Computed values

C14H17ClN2 (P-1) by r2SCAN+rVV10 => electron effective mass m* 2.60 m0
K2PuSi2O6 (R-3m) by DFT-r2SCAN => electron effective mass m* 35.00 m0
Sr8Sb5I (I-4) by r2SCAN+rVV10 => electron effective mass m* 1.30 m0
C13H14O7 (C2/c) by r2SCAN+rVV10 => electron effective mass m* 5.40 m0
NaAcTe2 (R-3m) by r2SCAN+rVV10 => electron effective mass m* 0.45 m0
Li4OCl2 (I4/mmm) by DFT-r2SCAN => electron effective mass m* 0.56 m0
C16H18N4Na2O12V2 (P-1) by r2SCAN+rVV10 => electron effective mass m* 0.95 m0
calcium indium oxide (CaIn2O4) (Pnma) by DFT-r2SCAN => electron effective mass m* 0.29 m0
rubidium thallium gallium fluoride (Rb2TlGaF6) (Fm-3m) by DFT-r2SCAN => electron effective mass m* 0.80 m0
Tl2PdI4 (P4/mmm) by r2SCAN+rVV10 => electron effective mass m* 0.53 m0
NaCaMoF6 (P-31c) by r2SCAN+U => electron effective mass m* 0.81 m0
SrLa2S2F4 (I4/mmm) by DFT-r2SCAN => electron effective mass m* 0.62 m0
PbMgNpO6 (P-31c) by DFT-r2SCAN => electron effective mass m* 2.70 m0
AgMg2InSe4 (I-42m) by r2SCAN+rVV10 => electron effective mass m* 0.18 m0
Zn3Mn2Ta6O20 (P1) by r2SCAN+U => electron effective mass m* 0.93 m0
rubidium barium arsenide (RbBaAs) (Pnma) by r2SCAN+rVV10 => electron effective mass m* 0.25 m0
(NH4)2MoF6 (P-3m1) by r2SCAN+U+rVV10 => electron effective mass m* 11.00 m0
CoWTeO6 (P2_12_12) by r2SCAN+U+rVV10 => electron effective mass m* 1.60 m0
strontium indium molybdenum fluoride (SrInMoF6) (P-31c) by r2SCAN+U => electron effective mass m* 0.80 m0
K2Sn(AsO4)2 (P-3) by DFT-r2SCAN => electron effective mass m* 0.54 m0
CH10Cl3MnNO2 (P21/c) by r2SCAN+U+rVV10 => electron effective mass m* 0.58 m0
titanium cobalt rhodium antimonide (Ti2CoRhSb2) (Pm) by DFT-r2SCAN => electron effective mass m* 2.60 m0
CsRe3O6F10 (P-1) by DFT-r2SCAN => electron effective mass m* 32.00 m0
Y(CO3)(OH) (P212121) by DFT-r2SCAN => electron effective mass m* 5.20 m0